Computed values

* (110) BaCa3Se4 surface [P4/mmm, no. 123], thickness t = 15.3 Å: EV93 ionization potential 4.05 eV
* Ge2PtSe2Te2 [C2/m, no. 12], two-dimensional structure, 1 layer thick: DFT-LDA ionization potential 5.64 eV
* (100) Li2MgTiO4 surface [I-4m2, no. 119], thickness t = 8.1 Å: DFT (PBEsol) ionization potential 5.82 eV
* (010) In3Al2P4As surface [Imm2, no. 44], thickness t = 4.1 Å: DFT (PBEsol) ionization potential 5.27 eV
* ZrTiS4 [P2/m, no. 10], two-dimensional structure, thickness of 2 layers: DFT-LDA ionization potential 6.25 eV
* (11-20) Sc4C2SSe surface [P-6m2, no. 187], thickness t = 5.2 Å: r²SCAN+SOC ionization potential 4.17 eV
* (010) Mg2Cd3Se2Te3 surface [Cm, no. 8], thickness t = 4.5 Å: DFT (PBEsol) ionization potential 5.73 eV
* (001) Ba2HfO4 surface [I4/mmm, no. 139], thickness t = 13.3 Å: r2SCAN meta-GGA ionization potential 3.82 eV
* Sn2PtS4Se2, neutral Sn-site vacancy (next to 3 S and 3 Se) in a sheet, 27-site supercell: HSE06 hybrid DFT (remark: doubtful) ionization potential 6.52 eV
* (110) aluminium monoxycarbide surface [I-42d, no. 122], thickness t = 7.8 Å: rVV10 ionization potential 5.03 eV
* (010) BaCu2Sb2Se6 surface [P-1, no. 2], thickness t = 13.6 Å: HISS ionization potential 6.13 eV
* (001) Rb2Te5 surface [C2/m, no. 12], thickness t = 15.3 Å: r2SCAN meta-GGA ionization potential 3.42 eV
* (010) RaMg2S3 surface [Immm, no. 71], thickness t = 7.8 Å: r²SCAN+D4 ionization potential 4.66 eV
* CuZnGaSe3 [Cm], (010) surface, 4.0 Å film: HISS ionization potential 6.23 eV
* BeCdSe2 [Pna21], (010) surface, 11.9 Å film: TASK ionization potential 6.23 eV
* (010) TiSi2C3 surface [Imm2, no. 44], thickness t = 9.6 Å: optB86b-vdW ionization potential 5.65 eV
* Ge6SnSe8, neutral Sn-on-Se antisite (next to 2 Ge and 1 Sn) in a sheet, 30-atom cell: HISS ionization potential 5.34 eV
* (100) KHSe3 surface [P-1, no. 2], thickness t = 6.3 Å: DFT (PBEsol) ionization potential 4.50 eV
* (10-10) ZnPbF6 surface [R-3, no. 148], thickness t = 7.6 Å: r²SCAN+rVV10 ionization potential 8.76 eV
* SbBO3, P atom occupying a Sb lattice site in a sheet, 1 of 6 replaced: HSE06 hybrid DFT (remark: doubtful) ionization potential 6.78 eV
* WSTe [Pm, no. 6], two-dimensional structure, 1 layer thick: sX-LDA ionization potential 5.39 eV
* LaYO2Te [I4mm], (100) surface, 4.0 Å film: r2SCAN meta-GGA ionization potential 3.97 eV
* AlSiTe [R-3m, no. 166], two-dimensional structure, thickness of 2 layers: HISS+SOC ionization potential 5.27 eV
* HfSTe, Sn atom occupying a Hf lattice site (12-fold site) in a sheet, 1 of 12 replaced: HISS (remark: doubtful) ionization potential 5.54 eV
* TlF3 [Pnma], (010) surface, 7.1 Å film: r2SCAN meta-GGA ionization potential 10.06 eV
* TiGeO4 [I-4m2], (100) surface, 7.4 Å film: HSE06 hybrid DFT ionization potential 8.40 eV
* (11-20) KBiTe2 surface [R-3m, no. 166], thickness t = 6.8 Å: HSE06 hybrid DFT ionization potential 4.62 eV
* (010) Cs2BaCd2Te4 surface [C2/m, no. 12], thickness t = 7.1 Å: PBEsol+D3(BJ) ionization potential 2.96 eV
* (001) NaAsS2 surface [C2/c, no. 15], thickness t = 5.5 Å: HSE12 ionization potential 5.91 eV
* GaAlNAs [Pmn21], (100) surface, 6.9 Å film: mBEEF ionization potential 5.51 eV
* Al2MoO6 [P42/mnm], (100) surface, 9.0 Å film: HSE06 hybrid DFT ionization potential 8.41 eV
* ZrTeS4, Se atom occupying a S lattice site (next to 2 Te and 1 Zr) in a sheet, 1 of 48 replaced: r²SCAN+D3(BJ)-ATM (remark: doubtful: the cells may differ in a second way, such as a distortion that only some of them made, so their differences needn't come from the stated change) ionization potential 6.28 eV